Calculated properties

CsPb2Cl5 [Immm], (100) surface, 6.5 Å film by hybrid DFT (HSE06) => electron affinity χ 2.72 eV